First-principles data

| Formula | Symmetry | Case | Method | Average distance from each atom to its closest neighbor [Å] | z_max − z_min of the slab's atomic positions [Å] | Closest atom–atom distance [Å] |
|---|---|---|---|---|---|---|
| hexagonal CrRh5(10-10) | P-62m | 8.0 Å thick film | r2SCAN | 2.559 | 6.561 | 2.542 |
| tetragonal Fe4CoPt2Ni(110) | P4mm | 9.4 Å thick film | r2SCAN | 2.487 | 8.025 | 2.317 |
| monoclinic LaScNiS3(010) | P21/m | 5.6 Å thick film | r2SCAN | 2.380 | 4.668 | 2.171 |
| CaPdCuGa | R3m | (11-20) surface, 17.1 Å film | r2SCAN | 2.588 | 14.93 | 2.455 |
| monoclinic Pb3Sn3SeTe5(110) | P2/m | 11.6 Å thick film | r2SCAN | 2.983 | 10.54 | 2.749 |
| tetragonal PtSn4(001) | P4/nbm | 11.2 Å thick film | r2SCAN | 2.794 | 8.520 | 2.747 |
| monoclinic GaVO4(001) | C2/m | 18.6 Å thick film | HSE06 | 1.760 | 17.10 | 1.620 |
| SrMgAu2Ge2 | P-3m1 | (11-20) surface, 11.1 Å film | r2SCAN | 2.721 | 9.216 | 2.563 |